crystal; functional; shortest film–substrate distance [Å]; interfacial dipole [eV]
copper(111) [Fm-3m]/tungsten diselenide (0001) [P6₃/mmc] junction; r2SCAN+rVV10; 2.58; 0.76
I4/mmm In(101) on Pm-3m RbGeI3(110); r2SCAN+rVV10; 2.83; -0.58
molybdenum disilicide (001) [I4/mmm]/barium telluride (100) [Fm-3m] junction; r2SCAN+rVV10; 2.68; 1.28
chromium(100) [Im-3m]/calcium chromate (101) [I4₁/amd] junction; r2SCAN+rVV10; 1.87; -0.31